First-principles data

Mo1 O8 Ta2 in Cmmm, no. 65
functional: HSE06
calculated band gap: 0.73 eV

MnFe5Tl4 in P4/mmm
functional: optB86b-vdW+SOC
net magnetic moment: 1.30 μB/atom

RbCrS2O8 in P-3
functional: CHGNet 0.3.0 (machine-learned potential)
bulk modulus: 23 GPa

B4 Rh2 Ta1 in Immm, no. 71, using the TaCo2B4 cell parameters
functional: r2SCAN
bulk modulus: 522 GPa